{"formula": "KTlO", "sg": "C2/m", "case": "positive charge carriers (holes)", "xc": "r2SCAN + spin-orbit coupling", "Seebeck coefficient (1e+18 cm⁻³ doping, 300 K) [μV/K]": 629, "Seebeck coefficient (1e+19 cm⁻³ doping, 300 K) [μV/K]": 431, "Seebeck coefficient (1e+20 cm⁻³ doping, 300 K) [μV/K]": 238, "Seebeck coefficient (1e+21 cm⁻³ doping, 300 K) [μV/K]": 86}
{"formula": "rhombohedral AgSbTe2", "case": "CB electrons", "xc": "r2SCAN + spin-orbit coupling", "remark": "The undoped crystal's own electrons and holes change the coefficient by 10 μV/K or more up to 10²⁰ per cm³ at 300 K, up to 10²¹ at 600 K and up to 10²¹ at 900 K, and the second set's often at heavier doping and lower temperature too. Those values, of which some even have their sign reversed, hang on the overlap, and on giving electrons and holes the same relaxation time. r2SCAN can close a real gap. HSE06 gives these bands no gap", "Seebeck coefficient (1e+18 cm⁻³ doping, 300 K) [μV/K]": 21, "Seebeck coefficient (1e+19 cm⁻³ doping, 300 K) [μV/K]": 21, "Seebeck coefficient (1e+20 cm⁻³ doping, 300 K) [μV/K]": 19, "Seebeck coefficient (1e+21 cm⁻³ doping, 300 K) [μV/K]": -20}
{"formula": "rock salt NaI", "case": "positive charge carriers (holes)", "xc": "r2SCAN + spin-orbit coupling", "Seebeck coefficient (1e+18 cm⁻³ doping, 300 K) [μV/K]": 610, "Seebeck coefficient (1e+19 cm⁻³ doping, 300 K) [μV/K]": 412, "Seebeck coefficient (1e+20 cm⁻³ doping, 300 K) [μV/K]": 221, "Seebeck coefficient (1e+21 cm⁻³ doping, 300 K) [μV/K]": 77}
{"formula": "TiCoAs", "sg": "Pnma", "case": "holes", "xc": "r2SCAN + spin-orbit coupling", "remark": "The undoped crystal's own electrons and holes change the coefficient by 10 μV/K or more up to 10²¹ per cm³ at 300 K, up to 10²¹ at 600 K and up to 10²¹ at 900 K, and the second set's often at heavier doping and lower temperature too. Those values, of which some even have their sign reversed, hang on the overlap, and on giving electrons and holes the same relaxation time. r2SCAN can close a real gap. HSE06 gives these bands no gap", "Seebeck coefficient (1e+18 cm⁻³ doping, 300 K) [μV/K]": -4, "Seebeck coefficient (1e+19 cm⁻³ doping, 300 K) [μV/K]": -3, "Seebeck coefficient (1e+20 cm⁻³ doping, 300 K) [μV/K]": 6, "Seebeck coefficient (1e+21 cm⁻³ doping, 300 K) [μV/K]": 54}
{"formula": "Y2MgZrO6", "sg": "P2_1/c", "case": "positive charge carriers (holes)", "xc": "r2SCAN + spin-orbit coupling", "Seebeck coefficient (1e+18 cm⁻³ doping, 300 K) [μV/K]": 662, "Seebeck coefficient (1e+19 cm⁻³ doping, 300 K) [μV/K]": 465, "Seebeck coefficient (1e+20 cm⁻³ doping, 300 K) [μV/K]": 274, "Seebeck coefficient (1e+21 cm⁻³ doping, 300 K) [μV/K]": 120}
{"formula": "PtS2", "sg": "R-3m", "case": "electrons", "xc": "r2SCAN + spin-orbit coupling", "Seebeck coefficient (1e+18 cm⁻³ doping, 300 K) [μV/K]": -559, "Seebeck coefficient (1e+19 cm⁻³ doping, 300 K) [μV/K]": -362, "Seebeck coefficient (1e+20 cm⁻³ doping, 300 K) [μV/K]": -179, "Seebeck coefficient (1e+21 cm⁻³ doping, 300 K) [μV/K]": -83}
{"formula": "GaGeO3", "sg": "P-31m", "case": "positive charge carriers (holes)", "xc": "HSE06 + spin-orbit coupling", "Seebeck coefficient (1e+18 cm⁻³ doping, 300 K) [μV/K]": 570, "Seebeck coefficient (1e+19 cm⁻³ doping, 300 K) [μV/K]": 374, "Seebeck coefficient (1e+20 cm⁻³ doping, 300 K) [μV/K]": 192, "Seebeck coefficient (1e+21 cm⁻³ doping, 300 K) [μV/K]": 82}
{"formula": "La3SbO7", "sg": "Cmcm", "case": "positive charge carriers (holes)", "xc": "HSE06 + spin-orbit coupling", "Seebeck coefficient (1e+18 cm⁻³ doping, 300 K) [μV/K]": 624, "Seebeck coefficient (1e+19 cm⁻³ doping, 300 K) [μV/K]": 426, "Seebeck coefficient (1e+20 cm⁻³ doping, 300 K) [μV/K]": 232, "Seebeck coefficient (1e+21 cm⁻³ doping, 300 K) [μV/K]": 78}